Task: estimate the HSE06 result for FrCuO [Cmcm].
Answer: theoretical smallest direct gap 2.089 eV and hole mass (harmonic mean over directions) 0.946 m_e

Q: What does LDA give for a neutral lead-site vacancy (V_Pb) (next to 1 S, 2 Se and 2 Te) in Pb6S4SeTe [Cm] (36-atom cell, μi = μi(pure element)) (remark: doubtful: it includes the strain energy of another functional's geometry)?
A: The formation energy is 2.16 eV.

Task: estimate the HSE06 result for a (11-20) slab of RbNiBr3 [P63/mmc] (7.2 Å thick layer) (remark: not the ground state).
Answer: ionization potential 6.79 eV

Q: What does PBEsol give for a (010) slab of SrAu2Sn2 [P21/m] (9.2 Å thick layer)?
A: The density of states within about 0.2 eV of the Fermi level is 0.494 states/eV per atom.

Q: What does LDA give for the (010) surface of RbCl2F [Cm] (4.6 Å film)?
A: The ionization potential is 6.65 eV.

Q: What does PBEsol give for a (11-20) slab of ZrNiCuAl [P-6m2] (8.3 Å thick layer)?
A: The work function is 4.31 eV.

Task: estimate the r²SCAN result for Hf substituting for Sc (next to 12 Al, 3 La and 1 Sc) in LaSc3Al8 [Cm] (1 in 9).
Answer: substitution energy 0.45 eV

Task: estimate the r2SCAN+SOC result for a (101) slab of Ti3MoRu2 [P4/mmm] (11.6 Å thick layer).
Answer: density of states within about 0.2 eV of the Fermi level 0.606 states/eV per atom